DFT results

r2SCAN on HSE06 geometries gives Ir(i) in monoclinic hafnium oxide (space group P2_1/c, No. 14) (charge +2, spin 1/2, about Ci symmetry, nucleus: O with 4 Hf at 2.19 to 2.28 Å, 2.64 Å from the atom with the most spin, mean of 2 alike) a net spin on the atom (in its Voronoi cell) of 0.094 electrons.